Simulation summary

amorphous SiO2 with 1.4 free OH per nm², one impact of a neutral 25 eV Kr atom, incident along the normal, on a line that passes 0.34 Å from O 0.6 Å below the top and 1.46 Å from Si 1.2 Å below the top, slab at 0 K by r2SCAN molecular dynamics (remark: not checked against measurements; a longer run might end differently; one trajectory, not a mean; a learned potential made the glass) → relaxed depth d of the Kr that remains, measured down from the host's highest atom 0.6 Å, distance from the Kr that stays to the nearest H atom (after relaxing) 3.11 Å, number of slab bonds broken and not re-formed between the remaining atoms after relaxation 0.00, number of bonds created between the surviving slab atoms after relaxation 0.00